Calculated properties

Q: What does r2SCAN+rVV10 give for the reaction Si3H8(g) + H* → Si2H5* + SiH4(g) (exchange with a surface group; the molecule's Si atom gives one of its own H atoms to the leaving group, and takes the surface's) at a surface Si atom on Si(111):H (1.15 nm² supercell)?
A: The change in outward dipole moment per cell from the pre-reaction to the post-reaction surface (any gaseous product removed) is 0.00 e Å.